[LDA] cubic KNa2Sb (space group Fm-3m, No. 225), +0.8% biaxial strain in the (001) plane: strain energy = 0.313 meV/atom, average in-plane stress (tensile positive) = 0.317 GPa
[rev-vdW-DF2] tetragonal La4CuZn (space group P4/mmm, No. 123) (remark: doubtful: it includes the strain energy of another functional's geometry): ΔEf = -0.15 eV atom⁻¹
[HSE06] orthorhombic Hf2CrN3 (space group Immm, No. 71), +1.5% biaxial strain in the (001) plane: computed band gap = 0.00 eV
[r2SCAN] K2PdF3Br (space group Amm2): K0 = 25 GPa
[r2SCAN] trigonal HfTiSnO6 (space group P312, No. 149), at 4.5 GPa: unit-cell parameter a = 5.141 Å, unit-cell edge length c = 4.410 Å, density ρ = 7.257 g/cm^3, average distance from each atom to its closest neighbor = 1.982 Å, shortest Sn–X distance (X in the first shell) = 2.078 Å, longest Sn bond length in the first coordination shell = 2.078 Å
[PBEsol] BeCd5S4Se2 (space group Cm) (remark: without LO-TO splitting): maximum zone-center phonon frequency (no LO-TO splitting) = 477 1/cm
[PBEsol] monoclinic MgSc2HfN4 (space group P2/m, No. 10), +3% uniaxial strain along [100], other dimensions held: density of electronic states g(E) within roughly 0.2 eV on either side of the Fermi level = 0.040 states/eV per atom, strain energy = 12.45 meV/atom, uniaxial stress σ (positive in tension) = 11.69 GPa
[HSE06] tetragonal AlB2P2As (space group I-4m2, No. 119), -1.5% biaxial strain in the (100) plane: computed lowest direct bandgap = 1.254 eV